Computed values

## C12H15NO8S in P2_1, monoclinic
r2SCAN+rVV10 results
electric field gradient V_zz at N: -8.61 ×10²¹ V/m²
N-site field-gradient asymmetry parameter: 0.14
N quadrupolar coupling magnitude: 4.26 MHz
frequency of the uppermost N NQR line: 3.35 MHz
electric field gradient V_zz at S: 7.83 ×10²¹ V/m²
S-site field-gradient asymmetry parameter: 0.20

## C13H15NO4Zn in P-1, triclinic
r2SCAN+rVV10 results
electric field gradient V_zz at N: -6.02 ×10²¹ V/m²
N-site field-gradient asymmetry parameter: 0.10
N quadrupolar coupling magnitude: 2.98 MHz
frequency of the uppermost N NQR line: 2.30 MHz
electric field gradient V_zz at Zn: 5.01 ×10²¹ V/m²
Zn-site field-gradient asymmetry parameter: 0.76